{"formula": "monoclinic HfZrO4", "sg": "Pc", "case": "pair made of an interstitial H atom and a C-for-O substitution, polar orthorhombic phase, Hf and Zr in alternate (001) planes, charge 0, spin 1/2, on the O site with 2 Hf and 1 Zr at a mean 2.11 Å, about C1 symmetry, nucleus: O with 2 Hf at 2.04 to 2.19 Å and 1 Zr at 2.14 Å, 2.63 Å from the atom with the most spin", "xc": "r2SCAN on HSE06 geometries", "remark": "this charge is never the stable one", "¹⁷O CQ [MHz]": 1.26, "net spin within the atom's Voronoi cell [electrons]": 0.056}
{"formula": "monoclinic HfO2", "case": "Cr-for-Hf substitution, charge 0, spin 1, about C1 symmetry, nucleus: O with 1 Cr at 1.81 Å and 2 Hf at 2.21 to 2.23 Å, 1.81 Å from the atom with the most spin", "xc": "HSE", "remark": "the sign means little, as η is near 1", "¹⁷O CQ [MHz]": -3.33, "nuclear quadrupole coupling asymmetry η": 0.92}
{"formula": "tetragonal HfSiO4", "sg": "I41/amd", "case": "pair made of an interstitial H atom and a N-for-O substitution, charge -1, spin 1/2, about C1 symmetry, nucleus: O with 1 Si at 1.60 Å and 2 Hf at 2.18 to 2.22 Å, 2.18 Å from the atom with the most spin", "xc": "HSE", "remark": "this charge is never the stable one; the sign means little, as η is near 1", "¹⁷O CQ [MHz]": 2.93, "nuclear quadrupole coupling asymmetry η": 0.91}
{"formula": "alpha-quartz SiO2", "sg": "P3221", "case": "Fe on Si's site, charge -1, spin 5/2, about C2 symmetry, nucleus: O with 1 Si at 1.58 Å and 1 Fe at 1.83 Å, 1.83 Å from the atom with the most spin, mean of 2 alike", "xc": "r2SCAN on HSE06 geometries", "¹⁷O CQ [MHz]": -2.94, "net spin within the atom's Voronoi cell [electrons]": 0.186}
{"formula": "monoclinic InGaZnO4", "sg": "P2/m", "case": "pair made of a Zn-on-Ga antisite and a Ga-on-Zn antisite, Ga and Zn ordered in rows, charge +1, spin 1/2, about C1 symmetry, nucleus: O with 1 Zn at 1.97 Å and 3 In at 2.17 to 2.19 Å, 2.92 Å from the atom with the most spin", "xc": "r2SCAN on HSE06 geometries", "¹⁷O CQ [MHz]": -0.76, "net spin within the atom's Voronoi cell [electrons]": 0.038}
{"formula": "quartz-type GeO2", "case": "interstitial H atom, charge 0, spin 1/2, about C1 symmetry, nucleus: O with 2 Ge at 1.74 to 1.82 Å, 1.82 Å from the atom with the most spin", "xc": "PBEsol on HSE06 geometries", "remark": "this charge is never the stable one; the sign means little, as η is near 1", "¹⁷O CQ [MHz]": 6.38}
{"formula": "sapphire (Al2O3)", "case": "pair made of an O-site vacancy and a Si-for-Al substitution, charge -2, spin 1/2, about C1 symmetry, nucleus: O with 4 Al at 1.87 to 1.94 Å, 3.36 Å from the atom with the most spin", "xc": "DD-PBE0 on HSE06 geometries", "remark": "the sign means little, as η is near 1", "¹⁷O CQ [MHz]": 2.29}
{"formula": "rutile (TiO2)", "case": "W-for-Ti substitution, charge +1, spin 1/2, about D2h symmetry, nucleus: O with 3 Ti at 1.94 to 1.97 Å, 4.62 Å from the atom with the most spin, mean of 4 alike", "xc": "PBEsol on HSE06 geometries", "remark": "the sign means little, as η is near 1", "¹⁷O CQ [MHz]": 0.94}
{"formula": "wurtzite ZnO", "sg": "P63mc", "case": "Pt on Zn's site, charge +1, spin 1/2, about Cs symmetry, nucleus: O with 4 Zn at 1.98 to 1.99 Å, 3.4 Å from the atom with the most spin", "xc": "r2SCAN on HSE06 geometries", "¹⁷O CQ [MHz]": 0.47, "net spin within the atom's Voronoi cell [electrons]": 0.019}
{"formula": "monoclinic ZrO2", "sg": "P21/c", "case": "interstitial H, charge 0, spin 1/2, about C1 symmetry, nucleus: O with 4 Zr at 2.15 to 2.29 Å, 2.15 Å from the atom with the most spin", "xc": "PBEsol on HSE06 geometries", "remark": "this charge is never the stable one; the sign means little, as η is near 1", "¹⁷O CQ [MHz]": 0.29}